{"formula": "CH₃N(C)CH₂CNC on the (0001) surface of cobalt", "xc": "rev-vdW-DF2", "remark": "this method missed its lab check", "formation energy w.r.t. CH₄(g) + NH₃(g) + H₂(g) [eV]": 6.67}
{"formula": "single Li atom on freestanding monolayer 1H-TaS₂ with an O_S substitutional defect in the upper face", "xc": "r2SCAN+rVV10 on rev-vdW-DF2 geometries", "remark": "this method missed its lab check; noisy, as this method makes the sheet falsely magnetic", "−ΔE_ads at the most stable site, relative to the free atom [eV]": 3.82, "transition-state energy relative to the isolated atom, for passage through the sheet [eV]": 0.41, "relative energy of the deepest site (zero: adatom on pristine sheet) [eV]": -0.30, "energy at the top of the pass-through path measured from the adatom state on the pristine monolayer [eV]": 3.93}
{"formula": "perovskite SrTiO₃ with 1 Ti replaced by Nb and 1 O by N in a supercell of 4 formula units", "case": "stress-free P1 cell, most stable ordering found, pseudocubic frame with a ≤ b ≤ c", "xc": "DFT-PBEsol", "remark": "not checked against measurements; functionals disagree on whether it's polar; the cell is polar, so this may be a frozen ferroelectric's response; omits the quantum motion that keeps real SrTiO3 non-polar; includes local shifts around the defects", "point-charge polarization with formal ionic charges [μC cm⁻²]": 19.7}
{"formula": "vacant O site near the boundary between non-crystalline Al₂O₃ and non-crystalline InGa₃Zn₂O₈", "case": "0.7 Å into the amorphous Al2O3 from interface 1, total charge 0, reaction: the O vacancy + H2 → 2 H on its cations", "xc": "r2SCAN + transition-state theory with a kT/h prefactor", "remark": "one path at one site in one model; not checked against measurements", "log10 k_r (s⁻¹, ZPE-corrected, T = 125 °C)": -13.3, "log10 k_r (s⁻¹, ZPE-corrected, T = 400 °C)": -2.4}
{"formula": "amorphous indium gallium zinc oxide with an atomic ratio of In:Ga:Zn = 1:1:4", "case": "O atom (bonded to 1 In and 3 Zn; 2.98 Å from the defect) at an O vacancy holding one H (charge -1; as H on metal; the missing O was bonded to 1 In and 2 Zn; nearest metals Zn at 1.9 Å, Zn at 1.9 Å, In at 2.5 Å, Zn at 3.0 Å and Ga at 3.1 Å)", "xc": "DFT-r2SCAN", "remark": "not checked against measurements; a learned potential made the glass; metals trap two of the electrons, and in HSE06 such forms are almost never as stable as charge +1; includes a lasting rearrangement of the glass; without the cell's charged background, about 0.2 eV higher per unit of positive charge; with the core hole its sign may differ", "initial-state oxygen 1s core-electron binding energy minus its mean value in the film without defects [eV]": -0.45, "O 1s binding energy shift in the initial-state approximation, relative to the same atom without the defect [eV]": -0.10}
{"formula": "amorphous SiO2 with 4.1 OH per nm²", "case": "reaction O-H* + Ru(acac)3 → O-Ru(acac)2* + Hacac (Ru(acac)3 = tris(acetylacetonato)ruthenium) at a full inhibitor layer of bis(dimethylamino)dimethylsilane (bound by SiMe2(NMe2)2 + H* → SiC4H12N* + C2H7N; 2.1 per nm²), 1.45 nm² cell, gas at 10 Pa", "xc": "transition-state theory on rev-vdW-DF2//r2SCAN+rVV10", "remark": "not checked against measurements; crowded by its periodic images; one patch of a glass that a learned potential made; the slab has a lower form; with estimated vibrations", "log10 of the site-normalised net rate (s⁻¹) at 150 °C, parallel reactions not considered": -36.5, "log10 of the site-normalised net rate (s⁻¹) at 250 °C, parallel reactions not considered": -30.5, "log10 of the site-normalised net rate (s⁻¹) at 350 °C, parallel reactions not considered": -26.4}
{"formula": "breaking of the Si–C bond in Si(CH₂SiH₃)F₂-CH₂SiH₃ (model cluster for SiC or SiCO) by aqueous HF", "case": "3 added explicit waters, c(etchant) = 1 mol/L, along the associative path", "xc": "PBE0-D3(BJ)/SMD//B3LYP-D4", "remark": "this method missed its lab check", "overall free-energy barrier ΔG‡ (25 °C, largest climb from the reactants or any earlier minimum) [kJ/mol]": 155.9, "common logarithm of the transition-state theory (TST) rate per bond per second in 1 molar etchant at 25 °C": -14.5}
{"formula": "GaN", "case": "point defect Wᵢ, total magnetic moment 1 μB for q = +1 and 0 μB for q = 0", "xc": "DFT-r2SCAN", "remark": "the same atoms are lower as another defect; this method missed its lab check", "ε(+/0) − E_v [eV]": 2.24, "E_c − ε(+/0) [eV]": 0.12}
{"formula": "elementary step NH₂(ads) + O(ads) → NH(ads) + OH(ads) on the Si-terminated (10-12) surface of TaSi₂", "xc": "RPBE//rev-vdW-DF2", "remark": "not checked against measurements; the surface itself rearranges", "energy of reaction with all species adsorbed separately [eV]": 0.47}
{"formula": "amorphous InGaZnO4", "case": "O atom (bonded to 2 In and 1 Ga at 1.87 to 2.22 Å), defect-free, quenched sample 8", "xc": "DFT-r2SCAN", "remark": "such values missed their lab check; a learned potential made the glass", "C_Q(¹⁷O) [MHz]": 4.82, "EFG asymmetry parameter η": 0.50}
{"formula": "SiFN(CH3)2 adsorbed on Si-terminated MnP-type RhSi(011) (axes b < a < c)", "xc": "RPBE//rev-vdW-DF2", "remark": "the same calculation in rev-vdW-DF2 missed its lab check", "ΔE_form against gas-phase CH₄, NH₃, SiH₄, HF and H₂ [eV]": -0.03}
{"formula": "clean Ir(111)", "case": "HfCl4 adsorbed, 1.02 nm² periodic slab model", "xc": "transition-state theory on r2SCAN+rVV10", "E_a(molecular desorption, 250 °C) in the Arrhenius rate law [eV]": 2.18, "log10 of the pre-exponential factor for molecular desorption in s⁻¹ at 250 °C": 17.5, "base-10 logarithm of the rate constant for desorption of the intact molecule in s⁻¹ at 150 °C": -8.5, "base-10 logarithm of the rate constant for desorption of the intact molecule in s⁻¹ at 250 °C": -3.5, "base-10 logarithm of the rate constant for desorption of the intact molecule in s⁻¹ at 350 °C": -0.2, "base-10 logarithm of the rate constant for desorption of the intact molecule in s⁻¹ at 450 °C": 2.3}
{"formula": "perovskite-structured CaHfO₃", "case": "(001) thin film, +3% in-plane biaxial strain, P21/m, pseudocubic setting with a ≤ b, single domain, clamped cell, 0 K", "xc": "DFT (LDA)", "remark": "not checked against measurements", "relative permittivity normal to the film between −1 and +1 MV/cm": 21.7, "through-thickness polarization induced by a 1 MV/cm field [μC cm⁻²]": 1.84, "stored energy density at an out-of-plane field of 1 MV/cm [J/cm³]": 0.92}
{"formula": "elementary step CH₂CHCHC* + * → CHCHCHC* + H* on Mo(110)", "xc": "harmonic transition-state theory on RPBE//rev-vdW-DF2", "log10 of the rate constant of the forward reaction in s⁻¹ at 200 °C": 10.6, "log10 of the rate constant of the forward reaction in s⁻¹ at 300 °C": 11.1, "log10 of the rate constant of the forward reaction in s⁻¹ at 400 °C": 11.5, "common logarithm of the rate constant of the back reaction in s⁻¹ per site, at 300 °C and unit coverages": 5.0}
{"formula": "hydrogen abstraction from Ta(CH₃CH(CH₂)CH₃)I4* by the Al-terminated Al₃Ta(110) surface to form Ta(CH₃C(CH₂)CH₃)I4* and H*", "xc": "rev-vdW-DF2", "breaking C-H bond distance at the TS [Å]": 1.89, "magnitude of the TS imaginary frequency with the slab atoms held fixed [cm⁻¹]": 362, "net Bader charge of the adsorbate at the transition state [e]": -2.36, "zero-point energy correction to the forward activation energy [eV]": -0.25}
{"formula": "an isolated pair of neutral Li and Br atoms", "case": "lowest electronic state found, spin-unrestricted", "xc": "scalar-relativistic r2SCAN", "total spin squared ⟨S²⟩ at an interatomic distance of 0.1 Å": 2.00, "total spin squared ⟨S²⟩ at an interatomic distance of 0.125 Å": 0.51, "total spin squared ⟨S²⟩ at an interatomic distance of 0.15 Å": 0.24, "total spin squared ⟨S²⟩ at an interatomic distance of 0.2 Å": 0.00, "total spin squared ⟨S²⟩ at an interatomic distance of 0.25 Å": 0.00, "total spin squared ⟨S²⟩ at an interatomic distance of 0.3 Å": 0.00}
{"formula": "Si(110), each top Si atom capped by one H, after adsorption of 3.2 HF nm⁻²", "case": "reaction HF(g) → HF(surface, split or whole), in-plane supercell area: 1.25 nm2", "xc": "RPBE//r2SCAN+rVV10", "remark": "r2SCAN+rVV10 missed its lab check on metals; a rebuilt layer, which a real surface needn't reach", "cumulative average reaction energy up to this coverage, starting from zero [eV]": -0.67, "average reaction energy from 2.4 per nm² to this coverage [eV]": -0.70}
{"formula": "the gas-phase dissociative ionization e⁻ + SeH(OMe) → Se(OMe) + H⁺ + 2 e⁻", "xc": "B2GP-PLYP-D3(BJ)//ωB97X-D3(BJ)", "remark": "not checked against measurements", "thermochemical threshold at 0 K [eV]": 16.43}
{"formula": "clean W(110)", "case": "Cl atom (bonded to 3 W of the surface; one of 4 alike) of the adsorbed product of the step MoCl3* → MoCl2* + Cl* (earlier: MoCl5 dissociates at its bond to Cl, then the fragment gives Cl to the face), surface concentration Γ = 0.88 nm⁻²", "xc": "RPBE ΔSCF on r2SCAN+rVV10 geometries", "remark": "not checked against measurements; one Cl had left the Mo atom beforehand, which the equation doesn't show; the product may have lower forms", "Cl 2p3/2 XPS chemical shift referenced to Cl bonded to H in the free HCl molecule after addition of the adsorbate-free surface's work function [eV]": -3.22}
{"formula": "gaseous Zr(O)H", "case": "name: hydridooxozirconium", "xc": "ωB97M-V//ωB97X-D3(BJ)", "change in cation energy upon geometry optimization from the neutral structure [eV]": -0.09, "E(anion//anion) − E(anion//neutral) [eV]": -0.02}
{"formula": "YSi", "sg": "Cmcm", "case": "single Si self-diffusion hop by the vacancy mechanism, jump distance 4.28 Å, fractional displacement (-1, 0, 0)", "xc": "DFT-r2SCAN", "remark": "not checked against measurements; not relaxed in its magnetic state", "migration barrier [eV]": 4.26}
{"formula": "the gas-phase dissociation AlMe3(NMe3) → AlMe2(NMe3) + CH3", "xc": "B2GP-PLYP-D3(BJ)//ωB97X-D3(BJ)", "remark": "not checked against measurements", "bond dissociation energy at 0 K [eV]": 3.63}
{"formula": "Pt₅AgSi", "sg": "P4/mmm", "case": "monocrystalline with (100) top facet, current flow along [010], zero surface specularity", "xc": "r2SCAN + a Boltzmann size-effect model", "remark": "not checked against measurements; its bulk resistivity comes from a calculation that missed its lab check", "electrical resistivity at T = 295 K for a square cross-section interconnect line with 5 nm width [μΩ-cm]": 31.8, "electrical resistivity at T = 295 K for a square cross-section interconnect line with 10 nm width [μΩ-cm]": 22.2, "electrical resistivity at T = 295 K for a square cross-section interconnect line with 20 nm width [μΩ-cm]": 17.2}
{"formula": "gas-phase reaction VO(OiPr)3 → VO(OH)(OiPr)2 + propene", "xc": "ωB97M-V//PBE0-D3(BJ)", "remark": "not checked against measurements", "ΔrH(298 K) [kJ/mol]": 74.1, "Gibbs free energy of reaction at 298 K and 1 bar [kJ/mol]": 15, "Gibbs free energy of reaction at 500 K and 1 bar [kJ/mol]": -27, "Gibbs free energy of reaction at 700 K and 1 bar [kJ/mol]": -69}